Calculated properties

DFT-HSE06 predicts that a thin film exposing the (10-10) face of CuCoRu (ca. 9 Å thick, outermost copper exchanged for platinum) has a computed band gap of 0.00 eV. TASK predicts that a scheelite zirconium orthogermanate(101) slab (8.8 Å slab) has a computed band gap of 4.72 eV.